DFT results

formula	symmetry	theory	remark	highest-frequency Γ mode without LO–TO splitting [cm-1]
Ba$_7$Al$_3$O$_2$	#65	r2SCAN	without LO-TO splitting	260